formula & case & method & remark & result \\
\hline
tetragonal (P42/nmc) Hf0.5Zr0.5O2:Zn with Zn at a cation-site fraction of 3.12% and compensating V_O at an O-site fraction of 1.56% & in-plane lattice fixed to the polar phase's (111) plane at -2% biaxial strain, most stable orientation of this phase, one Zr16Hf15ZnO63 special quasirandom structure & r2SCAN+rVV10 & the tetragonal cell is distorted, and is tetragonal only on average & average Born effective charge of Zn 2.33 e; average Born effective charge of Hf 5.18 e; average Born effective charge of Zr 5.30 e; average Born effective charge of O -2.62 e \\
wurtzite ZnO with Mg on 16.7% of the cation sites & stress-free, one quasi-random Zn40Mg8O48 cell & r2SCAN+rVV10 & - & (Z*_11 + Z*_22)/2 of Zn, mean, with axis 3 along c 2.05 e; average cc component of the Born effective charge tensor of Zn 2.10 e; (Z*_11 + Z*_22)/2 of Mg, mean, with axis 3 along c 1.90 e; average cc component of the Born effective charge tensor of Mg 1.97 e; (Z*_11 + Z*_22)/2 of O, mean, with axis 3 along c -2.02 e; average cc component of the Born effective charge tensor of O -2.08 e \\
Se-doped wurtzite Zn0.67Mg0.33O (2.08% anion substitution) & zero pressure, one Zn32Mg16O47Se SQS & r2SCAN+rVV10 & - & (Z*_11 + Z*_22)/2 of Zn, mean, with axis 3 along c 2.02 e; average cc component of the Born effective charge tensor of Zn 2.06 e; (Z*_11 + Z*_22)/2 of Mg, mean, with axis 3 along c 1.90 e; average cc component of the Born effective charge tensor of Mg 2.01 e; (Z*_11 + Z*_22)/2 of O, mean, with axis 3 along c -1.99 e; average cc component of the Born effective charge tensor of O -2.05 e \\
wurtzite-type ZnO containing La at 4.17% of cation sites and charge-balancing cation vacancies at 2.08% of cation sites & zero pressure, one Zn45La2O48 SQS & r2SCAN+rVV10 & - & (Z*_11 + Z*_22)/2 of Zn, mean, with axis 3 along c 2.07 e; average cc component of the Born effective charge tensor of Zn 2.13 e; (Z*_11 + Z*_22)/2 of La, mean, with axis 3 along c 3.90 e; average cc component of the Born effective charge tensor of La 4.38 e; (Z*_11 + Z*_22)/2 of O, mean, with axis 3 along c -2.11 e; average cc component of the Born effective charge tensor of O -2.18 e \\
wurtzite ZnO with Ca on 8.33% of the cation sites & (0001) film at -2% biaxial strain, one quasi-random Zn44Ca4O48 cell & r2SCAN+rVV10 & - & (Z*_11 + Z*_22)/2 of Zn, mean, with axis 3 along c 2.04 e; average cc component of the Born effective charge tensor of Zn 2.14 e; (Z*_11 + Z*_22)/2 of Ca, mean, with axis 3 along c 2.31 e; average cc component of the Born effective charge tensor of Ca 2.33 e; (Z*_11 + Z*_22)/2 of O, mean, with axis 3 along c -2.06 e; average cc component of the Born effective charge tensor of O -2.15 e \\
monoclinic (P21/c) ZrO2 with Zn on 3.12% of the cation sites and W on 3.12% of the cation sites & stress-free, one quasi-random Zr30ZnWO64 cell & r2SCAN+rVV10 & - & average Born effective charge of Zn 2.66 e; average Born effective charge of Zr 5.32 e; average Born effective charge of W 6.80 e; average Born effective charge of O -2.64 e \\
wurtzite ZnO with Na on 8.33% of the cation sites and Al on 8.33% of the cation sites & stress-free, one quasi-random Zn40Na4Al4O48 cell & r2SCAN+rVV10 & - & (Z*_11 + Z*_22)/2 of Zn, mean, with axis 3 along c 2.06 e; average cc component of the Born effective charge tensor of Zn 2.09 e; (Z*_11 + Z*_22)/2 of Na, mean, with axis 3 along c 1.00 e; average cc component of the Born effective charge tensor of Na 1.04 e; (Z*_11 + Z*_22)/2 of Al, mean, with axis 3 along c 2.70 e; average cc component of the Born effective charge tensor of Al 2.73 e \\
Mg-doped wurtzite ZnO with Mg on 41.7% of cation sites & zero pressure, one Zn28Mg20O48 SQS & r2SCAN+rVV10 & - & (Z*_11 + Z*_22)/2 of Zn, mean, with axis 3 along c 2.00 e; average cc component of the Born effective charge tensor of Zn 2.04 e; (Z*_11 + Z*_22)/2 of Mg, mean, with axis 3 along c 1.87 e; average cc component of the Born effective charge tensor of Mg 1.97 e; (Z*_11 + Z*_22)/2 of O, mean, with axis 3 along c -1.95 e; average cc component of the Born effective charge tensor of O -2.01 e \\
polar orthorhombic (Pca21) ZrO2 with Zn on 3.12% of the cation sites and compensating vacancies on 1.56% of the O sites & (111) film at +2% biaxial strain, one quasi-random Zr31ZnO63 cell & r2SCAN+rVV10 & - & average Born effective charge of Zn 2.41 e; average Born effective charge of Zr 5.34 e; average Born effective charge of O -2.67 e \\